Calculated properties

Compound & Symmetry & System & Method & Remark & Result \\
\hline
Ti2VSi2 & P4/mbm & (100) surface, 9.6 Å film & r²SCAN & - & net magnetic moment 0.41 μB per atom \\
W3Al & Pm-3n & Zn substituting for Al, 1 in 8 & r²SCAN & - & substitution energy 1.05 eV \\
CaV2O6 & C2/c & Sn substituting for V, 1 in 8 & r2SCAN+rVV10 & - & net spin moment of the cell 1 μB; largest spin moment on one atom 0.817 μB \\
trisilver arsenate & P$\bar{4}$3n, cubic & - & r2SCAN+D3(BJ) & doubtful: the average over energy may be far from the value at the Fermi level itself, and can even change the other way & density of states within about 0.4 eV of the Fermi level 0.238 states/eV per atom \\
InSnVBr6 & P312 & Cl substituting for Br, 1 in 18 & HSE06 & - & calculated widest gap near the Fermi level 2.192 eV; calculated gap between filled and empty levels 0.544 eV; net spin moment of the cell 6 μB; largest spin moment on one atom 2.573 μB \\
PtNi2Cu3 & P3m1 & (11-20) surface, 7.8 Å film & optPBE-vdW & - & work function 4.86 eV \\
La$_3$NTe$_3$ & C2/m, monoclinic & phosphorus at the tellurium position (next to 5 La and 1 Te), x_P = 16.7% & r²SCAN & - & calculated gap between filled and empty levels 0.625 eV \\
Y$_6$NiSb$_2$ & P$\bar{6}$2m, hexagonal & neutral yttrium self-interstitial, periodic cell with 27 atoms & GGA-PBEsol & - & largest shift of a host atom 2.468 Å \\
Ag8Cu & P-1 & - & vdW-DF3-opt1 & - & calculated band gap 0.00 eV \\
Ag$_3$Al$_2$GaS$_6$ & P31m, trigonal & - & HSE06 & - & calculated band gap 2.47 eV \\
ordered In$_{0.25}$Al$_{0.75}$As$_{0.5}$Sb$_{0.5}$ & P3m1, trigonal & - & MACE-MPA-0 (machine-learned potential) & - & shear modulus (Hill average) 22.53 GPa; Young's modulus (Hill average) 59.18 GPa; elastic constant C11 79.56 GPa; elastic constant C12 38.57 GPa; elastic constant C13 34.08 GPa; elastic constant C33 105.4 GPa \\
Ni$_2$Al & Pnma, orthorhombic & - & mBEEF & - & density of states within about 0.4 eV of the Fermi level 0.587 states/eV per atom \\
(110)-oriented HfTi$_2$Se surface & Cmcm, orthorhombic & slab thickness = 9.9 Å & rev-vdW-DF2 & - & work function 3.48 eV \\
TiTaCr$_4$ & F$\bar{4}$3m, cubic & - & r2SCAN+rVV10 & - & density of states within about 0.4 eV of the Fermi level 0.656 states/eV per atom \\
Cr$_3$Co & - & (001)-oriented film, thickness ≈ 8 Å, indexed as {110} in the underlying cubic cell, Fe substituted for the outermost Co & PBEsol+DMFT & - & largest lasting moment of a d shell in the paramagnet 1.198 μB; largest instantaneous moment of a d shell 2.489 μB; mass enhancement of the quasiparticles 1.999 \\
Ag2Cu2TeO6 & - & (010) film, about 9 Å thick (on the ordered crystal's own axes), with Zn for the outermost Cu & BEEF-vdW & - & net magnetic moment 0.09 μB per atom \\